Calculated properties

gas-phase reaction Hf(CH3O)(MeCp)2(CH3) + SiH(NH2)3 → HfH(CH3O)(MeCp)2 + Si(CH3)(NH2)3, second reactant: a molecular model of a hydride on nitride; surface modeled: silicon nitride / transition-state theory with Eckart tunneling on ωB97M-V//ωB97X-D3(BJ) (remark: not checked against measurements) / log10 of the reaction efficiency k/k<sub>coll</sub> at 100 °C in the high-pressure limit -20.7 / log10 of the reaction efficiency k/k<sub>coll</sub> at 200 °C in the high-pressure limit -18.0 / log10 of the reaction efficiency k/k<sub>coll</sub> at 300 °C in the high-pressure limit -16.2 / log10 of the reaction efficiency k/k<sub>coll</sub> at 400 °C in the high-pressure limit -15.0
gas-phase reaction C6H5NH2 + cyclo[OSiH2OSiH2OSiH2] → C6H5NHSiH2OSiH2OSiH2OH, second reactant: a molecular model of a siloxane ring of three Si; surface modeled: silica / transition-state theory with Eckart tunneling on ωB97M-V//ωB97X-D3(BJ) (remark: not checked against measurements) / log10 of the reaction efficiency k/k<sub>coll</sub> at 100 °C in the high-pressure limit -22.1 / log10 of the reaction efficiency k/k<sub>coll</sub> at 200 °C in the high-pressure limit -18.7 / log10 of the reaction efficiency k/k<sub>coll</sub> at 300 °C in the high-pressure limit -16.5 / log10 of the reaction efficiency k/k<sub>coll</sub> at 400 °C in the high-pressure limit -14.9
non-crystalline Al<sub>2</sub>O<sub>3</sub> with 7.2 surface OH groups per square nanometer, reaction Mo(C6H6)2 → Mo(C6H6)* + C6H6 at a full inhibitor layer of (dimethylamino)trimethylsilane (bound by SiMe3(NMe2) + H* → SiC3H9* + C2H7N; 2.7 per nm²), less one molecule per cell,, supercell area 1.11 nm², p<sub>gas</sub> = 10 Pa / transition-state theory on HSE06-D3(BJ)//r²SCAN+rVV10 (remark: not checked against measurements; a structure isn't fully relaxed; from a constrained structure, not a true saddle; one patch of a glass that a learned potential made; the slab has a lower form; the true top may be higher; with estimated vibrations) / log10 of the reactive uptake coefficient at 250 °C -13.2
ligand redistribution WOCl<sub>4</sub>(g) + AlH(CH<sub>3</sub>)<sub>2</sub>(g) → WH(O)Cl<sub>3</sub>(g) + Al(CH<sub>3</sub>)<sub>2</sub>Cl(g) / transition-state theory with Eckart tunneling on ωB97M-V//ωB97X-D3(BJ) (remark: not checked against measurements; in ωB97M-V at 300 °C it's limited by collisions, so only an upper bound; one step's saddle wasn't found in DFT; overstated, as the saddle lies below the reactants) / log10 of the reaction efficiency k/k<sub>coll</sub> at 100 °C in the high-pressure limit 0.0 / log10 of the reaction efficiency k/k<sub>coll</sub> at 200 °C in the high-pressure limit 0.0 / log10 of the reaction efficiency k/k<sub>coll</sub> at 300 °C in the high-pressure limit 0.0 / log10 of the reaction efficiency k/k<sub>coll</sub> at 400 °C in the high-pressure limit 0.0